Computed values

- CaMgScIn (F-43m, No. 216), magnesium-site lithium (LiMg), site fraction 1/8: HSE06 near-Fermi-level density of states (DOS, window half-width ≈ 0.4 eV) 0.467 states/eV per atom
- Mg3RhZn8 (R3m, No. 160): HSE06 (remark: doubtful) near-Fermi-level density of states (DOS, window half-width ≈ 0.4 eV) 0.176 states/eV per atom
- HfTi2Ge2 (P4/mbm): HSE06 near-Fermi-level density of states (DOS, window half-width ≈ 0.4 eV) 0.537 states/eV per atom
- SrCo2PAs (I4mm, No. 107), cobalt-site rhodium (RhCo), site fraction 1/10: PBEsol near-Fermi-level density of states (DOS, window half-width ≈ 0.4 eV) 0.709 states/eV per atom, spin polarisation near the Fermi level 13.68 %, M_tot per cell 3.098 Bohr magnetons, maximum local spin moment 0.406 Bohr magnetons
- Pd3Sn2S2 (I213, No. 199), sulfur-site tellurium (TeS), site fraction 1/8: AM05 near-Fermi-level density of states (DOS, window half-width ≈ 0.4 eV) 0.341 states/eV per atom
- Cs4TlBi3 (Pmm2), neutral Tl vacancy, 32-atom cell: r2SCAN near-Fermi-level density of states (DOS, window half-width ≈ 0.4 eV) 0.448 states/eV per atom
- Zr5P2S4 (R-3m, No. 166), neutral vacancy on the zirconium sublattice (VZr) (site 3 of 3), 33-atom host supercell: HSE06+D3(BJ) near-Fermi-level density of states (DOS, window half-width ≈ 0.4 eV) 0.375 states/eV per atom
- Hf3Co (Cmcm, No. 63), cobalt-site rhodium (RhCo), 25% Rh doping: r²SCAN+rVV10 near-Fermi-level density of states (DOS, window half-width ≈ 0.4 eV) 1.083 states/eV per atom
- Si3C (Cmcm, No. 63), neutral oxygen interstitial defect (O(i)), 32-atom host supercell: LAK near-Fermi-level density of states (DOS, window half-width ≈ 0.4 eV) 0.046 states/eV per atom
- ZrTa4 (I4/m, No. 87): HSE03 near-Fermi-level density of states (DOS, window half-width ≈ 0.4 eV) 1.167 states/eV per atom
- TiCr2 (Fd-3m), As substituting for Cr, 1 in 16: MN15-L (remark: doubtful: the average over energy may be far from the value at the Fermi level itself, and can even change the other way) near-Fermi-level density of states (DOS, window half-width ≈ 0.4 eV) 0.705 states/eV per atom
- delta-WN: r2SCAN near-Fermi-level density of states (DOS, window half-width ≈ 0.4 eV) 0.508 states/eV per atom
- Mn4RhCo3 (I4/mmm, No. 139), neutral vacancy on the cobalt sublattice (VCo) (site 1 of 2), 32-atom host supercell: r2SCAN near-Fermi-level density of states (DOS, window half-width ≈ 0.4 eV) 0.751 states/eV per atom, spin polarisation near the Fermi level 52.97 %, M_tot per cell 66.54 Bohr magnetons, maximum local spin moment 3.468 Bohr magnetons
- Sc2RhIn8 (P4/mmm, No. 123): MS-B86bl near-Fermi-level density of states (DOS, window half-width ≈ 0.4 eV) 0.371 states/eV per atom
- Zr3NbSi4C8 (Pm), B substituting for C (site 1 of 8), 1 in 16: r2SCAN near-Fermi-level density of states (DOS, window half-width ≈ 0.4 eV) 0.160 states/eV per atom
- MnFe2Al (F-43m, No. 216), neutral vacancy on the iron sublattice (VFe) (next to 4 Fe and 4 Mn), 32-atom host supercell: r²SCAN+rVV10 near-Fermi-level density of states (DOS, window half-width ≈ 0.4 eV) 0.787 states/eV per atom, spin polarisation near the Fermi level -8.55 %, M_tot per cell 26.09 Bohr magnetons, maximum local spin moment 3.485 Bohr magnetons
- TaMo3Se4Te4 (Cm), neutral Te-on-Mo antisite (site 3 of 3), 24-atom cell: rVV10 near-Fermi-level density of states (DOS, window half-width ≈ 0.4 eV) 0.271 states/eV per atom
- Y5Cu4Ga (P4/mmm, No. 123): PBEsol near-Fermi-level density of states (DOS, window half-width ≈ 0.4 eV) 0.738 states/eV per atom
- D022 TaAl3 (I4/mmm, No. 139), tantalum-site manganese (MnTa), 11.1% Mn doping: PBEsol near-Fermi-level density of states (DOS, window half-width ≈ 0.4 eV) 0.212 states/eV per atom, spin polarisation near the Fermi level 5.16 %, M_tot per cell 1.958 Bohr magnetons, maximum local spin moment 2.136 Bohr magnetons
- ScZr9In2 (P4/mmm, No. 123): r2SCAN near-Fermi-level density of states (DOS, window half-width ≈ 0.4 eV) 1.048 states/eV per atom
- MnAu2Al (P63/mmc, No. 194), neutral vacancy on the aluminum sublattice (VAl), 32-atom host supercell: r²SCAN+rVV10 near-Fermi-level density of states (DOS, window half-width ≈ 0.4 eV) 0.300 states/eV per atom, spin polarisation near the Fermi level -1.02 %, M_tot per cell 34.95 Bohr magnetons, maximum local spin moment 4.408 Bohr magnetons
- Rh4Cu5 (I4/mmm): LDA near-Fermi-level density of states (DOS, window half-width ≈ 0.4 eV) 1.054 states/eV per atom
- PdNiGe (P4/nmm, No. 129), neutral palladium on the nickel site (PdNi), 24-atom host supercell: r2SCAN near-Fermi-level density of states (DOS, window half-width ≈ 0.4 eV) 0.204 states/eV per atom
- La2Ta2O5Se2 (I4/mmm), neutral La interstitial, 33-atom cell: vdW-DF3-opt2 (remark: doubtful: the average over energy may be far from the value at the Fermi level itself, and can even change the other way) near-Fermi-level density of states (DOS, window half-width ≈ 0.4 eV) 0.353 states/eV per atom